{"formula": "tetragonal Mn2SnSe4", "sg": "I-42m, #121", "xc": "r2SCAN", "remark": "without LO-TO splitting", "top zone-centre optical mode [cm-1]": 228}
{"formula": "antifluorite dirubidium oxide", "sg": "Fm-3m, #225", "case": "at 2 GPa", "xc": "GW (G₀W₀@HSE06)", "calculated min. direct gap [eV]": 4.327}
{"formula": "RbLiZnTe2", "sg": "I-4m2", "xc": "EV93", "average ε∞": 5.608, "static refractive index n(0) averaged over directions": 2.368}
{"formula": "orthorhombic Cs2Cu2ZrTe4", "sg": "C222, #21", "xc": "r2SCAN", "onset energy of strong light absorption (abs. coeff. 10/μm) [eV]": 1.959, "reflectivity R(λ = 589 nm) [%]": 34.53, "index of refraction at 589 nm": 3.603, "k (589 nm)": 0.907, "index of refraction at 193 nm": 2.004, "k (193 nm)": 1.450}
{"formula": "C9H8BrNO", "sg": "P-1", "case": "at 8 GPa", "xc": "HSE06+D3(BJ)", "calculated band-gap energy [eV]": 3.75}
{"formula": "tetragonal Pt5Sn2", "sg": "P4/mmm, #123", "case": "+2% uniaxial strain along [110]", "xc": "r2SCAN", "volume [Å3/atom]": 17.7}
{"formula": "trigonal Al6NP4As", "sg": "P3m1, #156", "xc": "optB86b-vdW", "calculated band-gap energy [eV]": 0.24}
{"formula": "monoclinic ScSb3Se4Te2", "sg": "Cm, #8", "case": "-3% uniaxial strain along [010]", "xc": "HSE06+D3", "maximum first-shell Se–neighbour separation r_max [Å]": 3.294}
{"formula": "AlInBi4Se8", "sg": "P2/m", "case": "+2% uniaxial strain along [100]", "xc": "PBEsol+D3(BJ)", "N(E) within ~0.4 eV of EF [states/eV per atom]": 0.377}
{"formula": "monoclinic LaY5As6", "sg": "C2/m, #12", "case": "-1% biaxial strain in the (010) plane", "xc": "PET-MAD-S 1.6 (machine-learned potential)", "E(ε) − E(0) [meV/atom]": 2.425, "direction-averaged in-plane stress σip (positive for tension) [GPa]": -1.576}
{"formula": "titanite-type CaGe2O5", "sg": "C2/c, #15", "case": "at 4 GPa", "experiment": "CaGe2O5 (phase not stated) at ambient pressure: density = 4.86 g/cm³", "xc": "r2SCAN", "lattice parameter a [Å]": 6.470, "b-axis lattice constant [Å]": 8.754, "cell length c [Å]": 6.820, "density ρ [g/cm^3]": 4.943, "mean distance to the closest neighbouring atom [Å]": 1.832, "distance from calcium to the closest atom in its first coordination shell [Å]": 2.284}
{"formula": "trigonal GeSb4S7", "sg": "P-3m1, #164", "case": "+1.5% biaxial strain in the (0001) plane, other dimensions held", "xc": "HSE06", "calculated min. direct gap [eV]": 0.859}
{"formula": "rhombohedral Ge2Si3C2", "sg": "R3m, #160", "case": "at 3 GPa", "xc": "PBEsol", "N(E) within ~0.4 eV of EF [states/eV per atom]": 0.182}
{"formula": "monoclinic C7H6P2", "sg": "P2_1, #4", "xc": "r2SCAN+D3(BJ)", "formation energy per atom [eV per atom]": 0.04}
{"formula": "cubic Cs3SO4H", "sg": "P-43m, #215", "xc": "HSE06", "calculated min. direct gap [eV]": 4.108, "VRH shear modulus G [GPa]": 10.64, "aggregate Young's modulus Y (VRH) [GPa]": 26.87, "elastic tensor component C11 [GPa]": 34.06, "elastic tensor component C12 [GPa]": 11.30, "elastic tensor component C44 [GPa]": 10.17}
{"formula": "K2TeBr6", "sg": "I4/m", "xc": "HSE06", "formation energy per atom [eV per atom]": -1.13}